At the transition-state theory on optB88-vdW//r2SCAN+rVV10 level, the reaction Mo(CO)3(cht·H)* + H2 → Mo(CO)2(cht·H)(H2)* + CO on methylated amorphous SiO2 (a model of SiOCH), with 2.8 Si-CH3 and 1.4 OH per nm², carrying the product of O-H* + Mo(cht)(CO)3 → O-Mo(CO)3(cht·H)* (surface cell area 1.45 nm², p = 10 Pa) (remark: not checked against measurements; an unconfirmed saddle; one patch of a glass that a learned potential made; the ligand could probably leave far faster unaided; the precursor's own reaction is doubtful; the slab may have a lower form; with estimated vibrations) shows a log₁₀ of the net reaction rate per surface site (s⁻¹) at 150 °C, side reactions ignored of -8.7, a log₁₀ of the net reaction rate per surface site (s⁻¹) at 250 °C, side reactions ignored of -6.7, a log₁₀ of the net reaction rate per surface site (s⁻¹) at 350 °C, side reactions ignored of -5.2 and a log₁₀ of the net reaction rate per surface site (s⁻¹) at 450 °C, side reactions ignored of -4.2. At the transition-state theory on ωB97M-V//r2SCAN+rVV10 level, the reaction Hf(NEtMe)4 → Hf(NEtMe)3* + NEtMe* (Hf(NEtMe)4 = tetrakis(ethylmethylamido)hafnium) on a-HfO$_{2}$ slab with 6.7 surface OH per nm² (surface cell area 1.19 nm², p = 10 Pa) (remark: r2SCAN+rVV10 missed its lab check on sticking probabilities; crowded by its periodic images; includes a rearrangement of the surface; one patch of a glass that a learned potential made; the product can fall back, so it assumes a further step that takes 1 s; with estimated vibrations) shows a log₁₀ of the net reaction rate per surface site (s⁻¹) at 150 °C, side reactions ignored of -14.8, a log₁₀ of the net reaction rate per surface site (s⁻¹) at 250 °C, side reactions ignored of -12.1, a log₁₀ of the net reaction rate per surface site (s⁻¹) at 350 °C, side reactions ignored of -11.4 and a log₁₀ of the net reaction rate per surface site (s⁻¹) at 450 °C, side reactions ignored of -12.6. At the transition-state theory on rev-vdW-DF2//r2SCAN+rVV10 level, the reaction Al(iBu)3 → C12H26Al* + H* (by C-H scission; Al(iBu)3 = triisobutylaluminium) at a full inhibitor layer of (dimethylamino)trimethylsilane (bound by SiMe3(NMe2) → SiC5H14N* + ½ H2; 2.0 per nm²) on clean (110) surface of tungsten (surface cell area 1.48 nm², p = 10 Pa) (remark: not checked against measurements; assumes that the H is carried off; the inhibitors move aside, over an unknown barrier; with estimated vibrations) shows a log₁₀ of the net reaction rate per surface site (s⁻¹) at 150 °C, side reactions ignored of -12.7, a log₁₀ of the net reaction rate per surface site (s⁻¹) at 250 °C, side reactions ignored of -11.0 and a log₁₀ of the net reaction rate per surface site (s⁻¹) at 350 °C, side reactions ignored of -9.8. According to transition-state theory on rev-vdW-DF2//r2SCAN+rVV10, the reaction HfCp(NMe2)3 → Hf(NMe2)3* + C5H5* (HfCp(NMe2)3 = (cyclopentadienyl)tris(dimethylamido)hafnium) on Ru(0001)-(2×2)-O (0.25 ML, hcp sites) (surface cell area 1.01 nm², p = 10 Pa) (remark: this method missed its lab check on sticking probabilities; crowded by its periodic images; from a constrained structure, not a true saddle; the adsorbed molecule has a nearly broken bond; the product can fall back, so it assumes a further step that takes 1 s; with estimated vibrations) has a log₁₀ of the net reaction rate per surface site (s⁻¹) at 150 °C, side reactions ignored of 4.1, a log₁₀ of the net reaction rate per surface site (s⁻¹) at 250 °C, side reactions ignored of 3.8, a log₁₀ of the net reaction rate per surface site (s⁻¹) at 350 °C, side reactions ignored of 0.6 and a log₁₀ of the net reaction rate per surface site (s⁻¹) at 450 °C, side reactions ignored of -2.0. At the transition-state theory on r2SCAN+rVV10 level, the reaction NiCp2 → Ni(C5H5)* + C5H5* (NiCp2 = bis(cyclopentadienyl)nickel) on bare TiN(100) (1.16 nm² cell, gas at 10 Pa) (remark: this method missed its lab check on sticking probabilities; from a constrained structure, not a true saddle; the adsorbed molecule has a nearly broken bond; with estimated vibrations) shows a log₁₀ of the net reaction rate per surface site (s⁻¹) at 150 °C, side reactions ignored of 4.3, a log₁₀ of the net reaction rate per surface site (s⁻¹) at 250 °C, side reactions ignored of 4.2, a log₁₀ of the net reaction rate per surface site (s⁻¹) at 350 °C, side reactions ignored of 4.2 and a log₁₀ of the net reaction rate per surface site (s⁻¹) at 450 °C, side reactions ignored of 4.2.